First-principles data

With MACE-MPA-0+D3(BJ) (machine-learned potential), we obtain for H₄Mg₃O₅ (space group P3̄m1, no. 164) a bulk modulus of 75 GPa.

With WC, we obtain for Hg4Zn4S5Se3 (space group Cm) (+3% uniaxial strain along [100]) a strain energy of 3.188 meV/atom and a uniaxial stress (tension positive) of 1.500 GPa.

With DFT-PBE, we obtain for Cd₃Mg₂STe₄ (space group Cm, no. 8) (-2.4% [010] uniaxial strain) (remark: doubtful) a hole effective mass m_h* harmonically averaged over directions of 0.532 m0.

Calculations on LaYAl2O6 (space group I-42m) (+1.6% uniaxial strain along [100]) with HSE06@PBE yield a theoretical lowest direct band-gap energy E_dir of 5.478 eV.